First-principles data

crystal & symmetry & system & method & remark & result \\
\hline
TaLi₇O₆ & No. 146 & -0.75% biaxial strain in the (11-20) plane & DFT-r2SCAN & - & energy relative to the unstrained structure 0.643 meV/atom; mean biaxial stress (tension positive) -1.508 GPa \\
Ga₂AgZr & No. 123 & +3% biaxial strain in the (001) plane & DFT-HSE06 & - & lowest zone-centre optic mode frequency (negative when imaginary) 94.87 cm-1 \\
InLi₂ & No. 139 & - & rev-vdW-DF2 & - & formation energy per atom -0.3 eV/atom \\
Na₂SeI₄ & No. 139 & - & DSH & - & calculated minimum direct band gap 3.081 eV \\
ZrY₂As₃ & No. 139 & - & DFT-PBEsol & - & atomic volume 22 A^3/atom \\
Nb4CuSn & I422 & - & DFT-PBEsol & - & second-order elastic constant C33 294.4 GPa; second-order elastic constant C44 101.3 GPa; νH 0.302; polycrystalline longitudinal elastic wave velocity vl 5.699 km s⁻¹; shear sound speed (polycrystalline) 3.033 km s⁻¹; elastic-constant Debye temperature TD 388.8 K \\
BiLaCa₂O₆ & No. 12 & - & r2SCAN+D3(BJ)-ATM & - & harmonic mean of the directional hole effective masses 1.551 mₑ \\
HgMgC₄N₄S₄ & No. 82 & - & r2SCAN0 & - & atomic volume 21 A^3/atom \\
ScCd₂Ge & No. 123 & - & DFT-PBEsol & - & second-order elastic constant C33 106.6 GPa; second-order elastic constant C44 39.68 GPa; Drude plasma energy ħω_p averaged over directions 5.710 eV; ωp (basal plane) 5.922 eV; c-axis Drude plasma frequency 5.261 eV; product of resistivity and electron mean free path, averaged over directions 12.88 10⁻¹⁶ Ω m² \\
Zn₄HgCdSe₆ & No. 156 & - & DFT-PBEsol & - & G_VRH 21.52 GPa; E_Hill 57.52 GPa; second-order elastic constant C11 85.94 GPa; second-order elastic constant C12 44.77 GPa; second-order elastic constant C13 38.74 GPa \\
BaIrPdO6 & P312 & -2.4% biaxial strain in the (0001) plane & DFT-r2SCAN & - & largest local magnetic moment (spin contribution) 1.221 μB; energy relative to the unstrained structure 11.01 meV/atom; mean biaxial stress (tension positive) -4.880 GPa \\
CsRbSbF5 & Amm2 & +1.6% biaxial strain in the (100) plane & DFT-r2SCAN & - & atomic volume 21 A^3/atom \\
InV₂ & No. 139 & -1.5% uniaxial strain along [001] & r2SCAN+rVV10 & - & density of states within about 0.2 eV of the Fermi energy 0.644 states/eV per atom; mean Fermi velocity ⟨vF⟩ 3.740 10⁵ m/s; Drude plasma energy ħω_p averaged over directions 4.194 eV; ωp (basal plane) 4.899 eV; c-axis Drude plasma frequency 2.184 eV; product of resistivity and electron mean free path, averaged over directions 11.95 10⁻¹⁶ Ω m² \\
Pd₅ZnV₂ & No. 139 & - & DFT (LDA) & doubtful: it includes the strain energy of another functional's geometry & formation energy per atom -0.2 eV/atom \\
Hf2ZrN4 & C2/m & - & DFT-PBEsol & - & shear sound speed (polycrystalline) 3.673 km s⁻¹; elastic-constant Debye temperature TD 514.9 K \\
Ga₂Sb₄N₃As₃ & No. 25 & - & DFT (LDA) & - & atomic volume 19 A^3/atom \\